With HSE06 on r²SCAN geometries, we obtain for an O atom (bonded to 1 In, 1 Ga and 2 Zn; 3.68 Å from the defect) at an O vacancy holding one H (charge +1; as H on metal; the missing O was bonded to 2 In and 1 Zn; nearest metals In at 2.1 Å, In at 2.1 Å, Zn at 2.3 Å, Ga at 2.9 Å and Zn at 3.1 Å) in amorphous InGaZnO4 (remark: such values missed their lab check; a learned potential made the glass; the structure isn't a minimum in HSE06) a quadrupole coupling C_Q of ¹⁷O of -3.22 MHz.